Calculated properties

BaCdAsF (space group P4/nmm), on the lattice of BaCdPF | DFT (PBEsol) (remark: doubtful) | mean high-frequency relative permittivity: 8.395 | long-wavelength index of refraction (isotropic average): 2.897